First-principles data

## 2H-molybdenum disulfide (space group No. 194), O–Ta complex (O(S)–Ta(Mo)), 2H polytype, at the measured lattice, charge -1, atom: Mo with 1 O at 2.08 Å and 5 S at 2.39 to 2.42 Å, 2.1 Å from the defect
PBEsol ΔSCF on r2SCAN geometries results
remark: such values missed their lab check, which had only other elements
core-level Mo 3d binding-energy shift (relative to the perfect crystal): -0.27 eV